Calculated properties

PBEsol ΔSCF on r2SCAN+rVV10 geometries predicts that an N atom (in C4H12N2Zr; bonded to 2 C and Zr; one of 2 alike) of the adsorbed product of the step O-H* + O-Zr(NMe2)3* → (O)2Zr(NMe2)2* + HNMe2 (earlier: Zr(NMe2)4 binds at O-H and loses NMe2 as HNMe2) on hydroxylated hexagonal La2O3(0001), with 10.0 OH per nm² (coverage 0.83 per nm²) (remark: its lab check passed, but had no case like this; one of several forms of this termination; the surface is metastable, as it has a lower form; the product may have lower forms; a little less sure, as it converged slowly) has a N 1s binding energy (referenced to the vacuum level of the adsorbate-free surface, calibrated to one measured line) of 401.04 eV.
r2SCAN + harmonic transition-state theory predicts that silicon dangling bond with two Si neighbors and one O neighbor, near the interface between Si(001) and HfO2 (0.6 Å into the Si from interface 2, the lower (001) face of Si against HfO2, total charge 0, reaction: Si-H + H2O → Si-OH + H2) (remark: one path at one site in one model; only H's modes are counted; no tunnelling; not checked against measurements) has a factor by which the forward reaction is faster with hydrogen than with deuterium at 125 °C of 3.4, a factor by which the forward reaction is faster with hydrogen than with deuterium at 400 °C of 2.3, a kH/kD for the reverse reaction at 125 °C of 1.6 and a kH/kD for the reverse reaction at 400 °C of 1.8.
HSE06 (partly with r2SCAN force constants) + T-matrix and Boltzmann transport predicts that a P-on-N substitution (P_N) in beta-Si3N4 (6h N site, -2 charge state, off-site relaxed P, carrier–phonon scattering neglected, defect density 1×10²⁰ /cm³, isotropic average) (remark: the same calculation in r2SCAN missed its lab check on dopants that give free carriers; the defect's scattering is probably a little low; this method makes the pure crystal's conductivity far too high) has an extra thermal resistivity at T = 300 K of 7.5 m K/kW.
ωB97M-V/SMD//B3LYP-D4 gives the second transition state in the aqueous oxidation of the Ge-Ge bond of Ge(GeH3)2(OH)-GeH3 (a cluster model of germanium) by H2O2 with HF (3 further explicit waters, etchant at 1 mol/L, its parts already together, multistep oxidation; at this point: Ge-O forms, Ge-Ge breaks, O-O breaks and H transfer) a Wiberg bond order (WBO) of the germanium–germanium bond to the leaving group of 0.72, a q_IAO(central Ge) of 0.52 e and an IAO atomic charge on the departing Ge atom of 0.34 e.
PBEsol gives grain-boundary Zn in fcc Cu (Σ27 symmetric tilt, (115) plane, [1-10] axis) (one solute per 1.00 nm² of boundary area) (remark: the same calculation in r2SCAN missed its lab check) an E_seg at the most favorable segregation site, relative to a substitutional site in bulk Cu (negative if bound) of -0.11 eV.
PBEsol predicts that a cluster of 3 rhenium atoms on a bare (10-10)-oriented wurtzite ZnO substrate (lowest-lying isomer found, unreacted with the support) (remark: the same calculation in r2SCAN+rVV10 missed its lab check; rests on an intact structure that is metastable against reacting with the surface) has a cluster binding energy per atom vs. separated adatoms on the surface (positive = bound) of 2.94 eV, an excess energy per atom relative to the bulk metal of 3.80 eV and an Eb = (E_slab + n E_atom − E_cluster/slab)/n of 4.99 eV.
PBEsol ΔSCF on HSE06+D3(BJ) geometries predicts that an O atom (bonded to 2 Al at 1.74 to 1.84 Å with an angle of 106°; 0.0 Å from the defect's centre; 1.4 Å into the amorphous Al2O3 from the interface) at an O dangling bond (backed by one Al) (charge -1; 1.4 Å into the amorphous Al2O3 from the interface) in a stack of amorphous Al2O3 on single-layer WSe2 (remark: atoms' shifts narrowly missed their lab check; one small model of the interface; includes a wider rearrangement of the stack; a bond of the stack has broken) has an O 1s core-level shift relative to the same atom in the defect-free structure of -1.88 eV, an O 1s chemical shift due to initial-state effects, relative to the same atom in the defect-free system of -1.29 eV and a final-state contribution to the O 1s core-level shift relative to the same atom without the defect of -0.59 eV.
binary-encounter-Bethe (BEB) theory on Hartree-Fock orbitals with an ωB97M-V threshold predicts that gaseous MoH2F3 (name: trifluorodihydridomolybdenum) (remark: not checked against measurements) has an electron-impact total ionization cross section (TICS) at 10 eV of 0.00811 Å², an electron-impact total ionization cross section (TICS) at 12 eV of 0.0882 Å² and an electron-impact total ionization cross section (TICS) at 15 eV of 0.352 Å².
r2SCAN predicts that an O atom (bonded to 1 In, 2 Ga and 1 Zn; 3.10 Å from the defect) at an O vacancy with one H 2.1 Å away (charge -1; as H on metal; the missing O was bonded to 2 Ga and 1 Zn; the metals nearest to the vacant site are Ga at 1.6 Å, Zn at 1.9 Å, Ga at 1.9 Å, Ga at 2.7 Å and Zn at 3.4 Å) in amorphous In-Ga-Zn oxide (In:Ga:Zn = 2:1:1) (remark: not checked against measurements; a learned potential made the glass; it may ionize in a larger cell; metals trap two of the electrons, and in HSE06 such forms are almost never as stable as charge +1; without the cell's charged background, about 0.2 eV higher per unit of positive charge; with the core hole its sign may differ) has an initial-state O 1s core-level shift (CLS) from the mean O binding energy in the defect-free film of 0.74 eV and an O 1s binding energy shift without final-state effects, relative to the same atom in the absence of the defect of -0.01 eV.
optB88-vdW//rev-vdW-DF2 gives the surface step CCCHCHO* + O* → CCCHCO* + OH* on the (100) face of rhodium (remark: not checked against measurements) a reaction energy with each species adsorbed separately of -0.01 eV.
HSE06-D3(BJ)//r2SCAN+rVV10 with a ωB97M-V cluster correction gives the reaction O-BBr2* + H2O → O-BBr(OH)* + HBr (co-reactant's ligand exchange; following O-H* + BBr3 → O-BBr2* + HBr; the grafted B is bonded to one O of the surface) on OH-terminated α-cristobalite SiO2(101) with 4.9 OH nm⁻² as single silanols (A_cell = 1.63 nm²) (remark: not checked against measurements) an energy change on reactant adsorption (adsorbed minus separated) of -1.13 eV, a reaction energy with reactants and products at infinite separation of -0.59 eV, a reaction energy from isolated reactants to adsorbed products (before desorption) of -0.93 eV and a desorption energy E_des of the gaseous product of 0.35 eV.
harmonic transition-state theory on r2SCAN+rVV10//rev-vdW-DF2 gives the reaction Al(acac)(CH3)2* → Al(CH3)2* + acac* on Al/Cu-terminated η2-CuAl(001) (axes b < c < a) (acac: acetylacetonate) (remark: the same calculation in rev-vdW-DF2 missed its lab check on barriers; only an estimate, as no saddle converged) a decadic logarithm of the forward rate coefficient in s⁻¹ at 200 °C of -0.7, a decadic logarithm of the forward rate coefficient in s⁻¹ at 300 °C of 2.0, a decadic logarithm of the forward rate coefficient in s⁻¹ at 400 °C of 3.9, a log10 of the reverse rate constant in s⁻¹ at 300 °C, per site at unit coverages of 8.1 and a log10 of the reaction probability per gas-surface collision at 300 °C of 0.0.